Computed values

* amorphous InGaZnO4, O atom (bonded to 2 In and 1 Ga; 2.86 Å from the defect) at an O vacancy holding two H (charge 0; as two H on metals; the missing O was bonded to 2 In and 1 Ga; nearest metals In at 2.0 Å, Ga at 2.0 Å, In at 2.9 Å, Ga at 3.6 Å and Ga at 3.9 Å): r2SCAN (remark: not checked against measurements; a learned potential made the glass; includes a lasting rearrangement of the glass; with the core hole its sign may differ) initial-state O 1s binding-energy shift (relative to its element's mean in the defect-free film) -0.14 eV, initial-state O 1s binding-energy shift (relative to the same atom without the defect) -0.25 eV
* amorphous In-Ga-O with In:Ga = 1:2, O atom (bonded to 1 In and 3 Ga; 2.81 Å from the defect) at an O vacancy holding one H (charge +1; as H on metal; the missing O was bonded to 1 In and 3 Ga; nearest metals Ga at 2.1 Å, Ga at 2.1 Å, In at 2.2 Å, Ga at 2.4 Å and Ga at 3.2 Å): r2SCAN (remark: not checked against measurements; a learned potential made the glass; without the cell's charged background, about 0.2 eV higher per unit of positive charge; with the core hole its sign may differ) initial-state O 1s binding-energy shift (relative to its element's mean in the defect-free film) 0.47 eV, initial-state O 1s binding-energy shift (relative to the same atom without the defect) 0.13 eV
* amorphous Ga2O3, O atom (bonded to 3 Ga; 3.16 Å from the defect) at an O vacancy holding two H (charge +2; as one H on metal and a hydroxyl; the missing O was bonded to 4 Ga; nearest metals Ga at 1.8 Å, Ga at 2.1 Å, Ga at 2.2 Å, Ga at 2.4 Å and Ga at 3.3 Å): r2SCAN (remark: not checked against measurements; a learned potential made the glass; without the cell's charged background, about 0.2 eV higher per unit of positive charge; with the core hole its sign may differ) initial-state O 1s binding-energy shift (relative to its element's mean in the defect-free film) 0.30 eV, initial-state O 1s binding-energy shift (relative to the same atom without the defect) 0.17 eV
* a-InGaZnO (In:Ga:Zn = 3:1:1), O atom (bonded to 3 In and 1 Ga; 2.42 Å from the defect) at an O vacancy (charge +2; the missing O was bonded to 3 In; nearest metals In at 2.1 Å, In at 2.2 Å, In at 2.3 Å, In at 3.2 Å and In at 3.3 Å): r2SCAN (remark: not checked against measurements; a learned potential made the glass; without the cell's charged background, about 0.2 eV higher per unit of positive charge; with the core hole its sign may differ) initial-state O 1s binding-energy shift (relative to its element's mean in the defect-free film) 0.72 eV, initial-state O 1s binding-energy shift (relative to the same atom without the defect) 0.69 eV
* a-InGaZnO (In:Ga:Zn = 1:3:2), O atom (bonded to 1 In, 1 Ga and 2 Zn; 2.84 Å from the defect) at interstitial H (charge -1; as a hydroxyl; nearest metals Ga at 2.4 Å, Zn at 2.6 Å, In at 3.0 Å, Ga at 3.1 Å and Zn at 3.3 Å): r2SCAN (remark: not checked against measurements; a learned potential made the glass; metals trap two of the electrons, and in HSE06 such forms are almost never as stable as charge +1; includes a lasting rearrangement of the glass; without the cell's charged background, about 0.2 eV higher per unit of positive charge; with the core hole its sign may differ) initial-state O 1s binding-energy shift (relative to its element's mean in the defect-free film) -0.35 eV, initial-state O 1s binding-energy shift (relative to the same atom without the defect) -0.11 eV
* amorphous In-Ga-Zn oxide (In:Ga:Zn = 1:3:6), O atom (bonded to 1 Ga and 2 Zn; 3.43 Å from the defect) at interstitial H (charge -1; as a hydroxyl; nearest metals Zn at 2.5 Å, Zn at 2.5 Å, Zn at 2.6 Å, Zn at 2.8 Å and Zn at 3.0 Å): r2SCAN (remark: not checked against measurements; a learned potential made the glass; it may ionize in a larger cell; metals trap two of the electrons, and in HSE06 such forms are almost never as stable as charge +1; without the cell's charged background, about 0.2 eV higher per unit of positive charge; with the core hole its sign may differ) initial-state O 1s binding-energy shift (relative to its element's mean in the defect-free film) -0.17 eV, initial-state O 1s binding-energy shift (relative to the same atom without the defect) -0.38 eV
* amorphous Ga-Zn-O with Ga:Zn = 5:1, O atom (bonded to 3 Ga; 3.07 Å from the defect) at an O vacancy holding one H (charge -1; as H on metal; the missing O was bonded to 2 Ga and 2 Zn; nearest metals Ga at 1.4 Å, Ga at 1.7 Å, Ga at 2.1 Å, Ga at 3.0 Å and Ga at 3.6 Å): r2SCAN (remark: not checked against measurements; a learned potential made the glass; metals trap two of the electrons, and in HSE06 such forms are almost never as stable as charge +1; without the cell's charged background, about 0.2 eV higher per unit of positive charge; with the core hole its sign may differ) initial-state O 1s binding-energy shift (relative to its element's mean in the defect-free film) -0.35 eV, initial-state O 1s binding-energy shift (relative to the same atom without the defect) -0.11 eV
* amorphous In-Zn-O with In:Zn = 2:1, O atom (neighbours In at 2.14 Å (which has 6 O), In at 2.15 Å (4 O), In at 2.22 Å (6 O); 2.65 Å from the defect) at interstitial H (charge -1; as H on metal; nearest metals Zn at 1.7 Å, In at 1.8 Å, Zn at 3.0 Å, In at 3.2 Å and In at 3.3 Å): r2SCAN (remark: not checked against measurements; a learned potential made the glass; usually not the lowest form at this charge; without the cell's charged background, about 0.2 eV higher per unit of positive charge; with the core hole its sign may differ) initial-state O 1s binding-energy shift (relative to its element's mean in the defect-free film) 0.23 eV, initial-state O 1s binding-energy shift (relative to the same atom without the defect) -0.31 eV